Calculated properties

hexagonal Bi2Ge3O9 (P6_3/m), substitutional S impurity at the O site (SO) (next to 1 Ge), 1/18 substitution by HISS -> computed largest gap near E_F 4.822 eV, computed HOMO-LUMO gap 4.822 eV